DFT results

Q: What does r2SCAN give for MoNa₂Cl₄F₂ (No. 12) (remark: doubtful: the cell and its end members may not have kept one structure)?
A: The mixing enthalpy with respect to P3̄1m Na₂MoF₆ and P3̄1m Na₂MoCl₆ is 0.835 meV/atom.

Q: What does r2SCAN give for MoNa₂Cl₅F (No. 8) (remark: doubtful: the cell and its end members may not have kept one structure)?
A: The mixing enthalpy with respect to P3̄1m Na₂MoF₆ and P3̄1m Na₂MoCl₆ is 9.034 meV/atom.